Calculated properties

Al4C6Hf3 (space group R-3m)
functional: r²SCAN
volume-normalised absorption cross-section of a small spherical particle in water over 400–700 nm: 14 μm²/μm³
volume-normalised absorption cross-section of a small spherical particle in water over 700–1350 nm: 6.7 μm²/μm³

Al4CaLaPd2 (space group Amm2)
functional: r²SCAN
principal EFG component Vzz at the Ca site: -2.84 ×10²¹ V/m²
Ca quadrupolar asymmetry parameter ηQ: 0.74
size of the Ca NMR quadrupolar coupling CQ: 2.81 MHz
highest ν_NQR(Ca): 0.566 MHz
principal EFG component Vzz at the La site: 13.2 ×10²¹ V/m²
La quadrupolar asymmetry parameter ηQ: 0.73

EuGeLi2O2S2 (space group C2)
functional: r²SCAN
ΔE to next VB (same spin): 0.00 eV
separation of the valence-band edges of the two spin channels: 2.97 eV

FeMn3P2 (space group Pmc21)
functional: r²SCAN
elastic stiffness C44: 79.9 GPa
elastic stiffness C55: 115 GPa
elastic stiffness C66: 87.9 GPa